Simulation summary

Within PBE0-D3(BJ) on r2SCAN+rVV10 geometries, the reaction Hf-O + H2O → Hf-OH + H-O of one molecule with one Hf-O bond in amorphous HfO2 (at one 2.48 Å bond picked as typical, with the attacked Hf bonded to 7 O, and the leaving O to 3 Hf at angles of 96° and 138° to the bond) (remark: a learned potential made the glass; the search may have missed a lower form) is found to have a calculated gap of the cell at Γ (in the product) of 6.27 eV.

Within PBE0-D3(BJ) on r2SCAN+rVV10 geometries, the reaction Si-O + HF → Si-F + H-O of one molecule with one Si-O bond in a-Zn2SiO4 (at one 1.6 Å bond of the attacked SiO4 unit, selected for low transition-state energy, the leaving O bridging 1 Si and 1 Zn at an angle of 109°) (remark: a learned potential made the glass; a higher saddle may lie on the way) is found to have a calculated gap of the cell at Γ (at the transition state) of 4.88 eV.

The reaction Al-O + CH3OH → Al-OCH3 + H-O of one molecule with one Al-O bond in a-Al2O3 (one bond chosen as representative, 1.77 Å long, coordination 5 O at the attacked Al and 3 Al at the leaving O, angles to the bond at that O 127° and 130°) was studied in r2SCAN+rVV10 (remark: a learned potential made the glass; the molecule splits at another bond first), where its calculated gap of the cell at Γ (in the product) equals 4.48 eV.

The reaction Zr-O + H2 → Zr-H + H-O of one molecule with one Zr-O bond in a-ZrO2 (one bond chosen as representative, 2.12 Å long, coordination 7 O at the attacked Zr and 3 Zr at the leaving O, angles to the bond at that O 107° and 108°) was studied in PBE0-D3(BJ) on r2SCAN+rVV10 geometries (remark: a learned potential made the glass), where its calculated gap of the cell at Γ (before the molecule comes) equals 5.95 eV and its calculated gap of the cell at Γ (with the molecule beside it, before it reacts) equals 5.92 eV.

Within PBE0-D3(BJ) on r2SCAN+rVV10 geometries, the reaction Ga-O + H2 → Ga-H + H-O of one molecule with one Ga-O bond in a-InGaZnO4 (at one 2.11 Å bond picked as typical, with the attacked Ga bonded to 5 O, and the leaving O to 1 Zn, 2 In and 1 Ga at angles of 98°, 110° and 139° to the bond) (remark: a learned potential made the glass; reducing the cations instead may be far more favourable) is found to have a calculated gap of the cell at Γ (at the transition state) of 3.42 eV and a calculated gap of the cell at Γ (in the product) of 2.52 eV.

The reaction Si-N + HF → Si-F + H-N of one molecule with one Si-N bond in Si52N56H16 model of Si-rich a-SiN:H with 13% hydrogen content (one bond chosen as representative, 1.75 Å long, coordination 4 N at the attacked Si and 3 Si at the leaving N, angles to the bond at that N 118° and 127°) was studied in r2SCAN+rVV10 (remark: the glass is a bond-switching model; the attacked bond doesn't fully break), where its calculated gap of the cell at Γ (in the product) equals 2.63 eV.

The reaction Si-C + H2O → Si-OH + H-C of one molecule with one Si-C bond in amorphous SiBCN network in which 8% of the atoms are hydrogen (simulation cell Si28B24N54C8H10) (attack at the Si of one SiN2C2 unit, 1.81 Å bond taken as typical, leaving C attached to 2 B and 2 Si at 81°, 104° and 132° to this bond) was studied in PBE0-D3(BJ) on r2SCAN+rVV10 geometries (remark: the glass is a bond-switching model; this glass's gap and easiest reactions may be those of defects; the attacked bond doesn't fully break), where its calculated gap of the cell at Γ (at the transition state) equals 4.24 eV and its calculated gap of the cell at Γ (in the product) equals 4.24 eV.

Within PBE0-D3(BJ) on r2SCAN+rVV10 geometries, the reaction B-O + NH3 → B-NH2 + H-O of one molecule with one B-O bond in borophosphosilicate glass with three B and two P to 14 Si (modelled as Si28B6P4O75) (at one 1.37 Å bond picked for a low transition state, with the attacked B bonded to 3 O, and the leaving O to 1 B and 1 Si at an angle of 144° to the bond) (remark: the glass is a bond-switching model; the highest of 3 saddles) is found to have a calculated gap of the cell at Γ (at the transition state) of 7.62 eV.